Calculated properties

hydrogen solute at the Σ11[1$\bar{1}$0](113) symmetrical tilt grain boundary in face-centered cubic iridium, one solute atom per 0.86 nm²; RPBE (remark: the same calculation in r2SCAN missed its lab check); segregation energy from an interstitial site in bulk Ir (negative if bound) (most stable site): -0.39 eV